Calculated properties

Compound  Space group  Case  Functional  Result
TiSi5C6  P3m1, trigonal  -  PET-OMAD-S (machine-learned potential)  formation energy -0.20 eV/atom
SiC  P3m1  +1% uniaxial strain along [0001]  PBEsol  mean transverse strain -0.090 %